{"formula": "FeNiSb", "sg": "R3m", "case": "substitutional Ag impurity at the Ni site, substituted fraction x = 1/8", "xc": "vdW-DF", "remark": "doubtful: it includes the strain energy of another functional's geometry", "substitution energy E_sub [eV]": 1.60}
{"formula": "zinc-blende GaSb", "sg": "F-43m", "xc": "PBE", "mean atomic volume [Å³ per atom]": 30.0}
{"formula": "(11-20) GaInN2 surface", "sg": "P3m1", "case": "d_slab = 6.7 Å", "xc": "HSE06@PBE", "electron affinity χ [eV]": 4.37}
{"formula": "(11-20) ZnMgSe2 surface", "sg": "P3m1", "case": "d_slab = 4.1 Å", "xc": "PET-OMAD-S (machine-learned potential)", "γ_surf [J/m²]": 0.35}